We ran r²SCAN+rVV10 on Sn2TeSe6 (space group C2/m) and found that its lowest q = 0 optical phonon frequency ν_opt (minus sign if imaginary) is 46.34 cm⁻¹.
We ran vdW-DF2 on AlInGaBAs4 (space group Pm) and found that its lowest q = 0 optical phonon frequency ν_opt (minus sign if imaginary) is 52.63 cm⁻¹.
We ran HSE06+D3 on H (space group I4/mmm) (at 3 GPa) and found that its lowest q = 0 optical phonon frequency ν_opt (minus sign if imaginary) is 280.2 cm⁻¹.
When LuScSi (space group I4/mmm) is calculated with DFT-r2SCAN, the lowest q = 0 optical phonon frequency ν_opt (minus sign if imaginary) is 85.98 cm⁻¹.
When VRu2Si (space group Fm-3m) (at 10 GPa) is calculated with DFT-HSE06 (remark: not the ground state), the lowest q = 0 optical phonon frequency ν_opt (minus sign if imaginary) is 259.5 cm⁻¹.
We ran HSEsol on MnFeZn4 (space group P4/mmm) (remark: doubtful) and found that its lowest q = 0 optical phonon frequency ν_opt (minus sign if imaginary) is 85.42 cm⁻¹.
We ran r²SCAN+D3(BJ) on V2PtS4Se2 (space group C2/m) and found that its lowest q = 0 optical phonon frequency ν_opt (minus sign if imaginary) is 80.19 cm⁻¹.
We ran PET-OMat-S (machine-learned potential) on MgAgAl4 (space group C2/m) (+1.6% biaxial strain in the (001) plane) and found that its lowest q = 0 optical phonon frequency ν_opt (minus sign if imaginary) is 77.17 cm⁻¹.
When N (space group P63/mmc) (+4.5% uniaxial strain along [11-20], other dimensions held) is calculated with DFT (LDA), the lowest q = 0 optical phonon frequency ν_opt (minus sign if imaginary) is -66.75 cm⁻¹.
We ran rVV10+SOC on fluorite-type PtAl2 (space group Fm-3m) (-2.4% uniaxial strain along [111]) and found that its lowest q = 0 optical phonon frequency ν_opt (minus sign if imaginary) is 226.5 cm⁻¹.
We ran DFT-HSE06 on Zr8Si3Ge (space group P422) and found that its lowest q = 0 optical phonon frequency ν_opt (minus sign if imaginary) is 139.4 cm⁻¹.
When ScHfRh2 (space group Fm-3m) is calculated with rev-vdW-DF2, the lowest q = 0 optical phonon frequency ν_opt (minus sign if imaginary) is 130.6 cm⁻¹.
We ran DFT-HSE06 on TiGeO4 (space group I-4m2) (-3.6% biaxial strain in the (110) plane, other dimensions held) and found that its lowest q = 0 optical phonon frequency ν_opt (minus sign if imaginary) is 197.1 cm⁻¹.
When AgCNS (space group C2/c) is calculated with DFT-r2SCAN (remark: doubtful: it relaxed to a cell whose proportions differ from the given one's by over 8%), the lowest q = 0 optical phonon frequency ν_opt (minus sign if imaginary) is 23.23 cm⁻¹, the ε∞ (isotropic average) is 4.404 and the direction-averaged n(0) is 2.099.
We ran GFN1-xTB (tight binding) on Al4NAs3 (space group Pmm2) (on the lattice of Ga4NAs3) and found that its lowest q = 0 optical phonon frequency ν_opt (minus sign if imaginary) is 66.64 cm⁻¹.
When Sc4PdNi2Cu (space group R-3m) (+1.5% shear strain between [0001] and [1-100]) is calculated with DFT-r2SCAN, the lowest q = 0 optical phonon frequency ν_opt (minus sign if imaginary) is 72.54 cm⁻¹.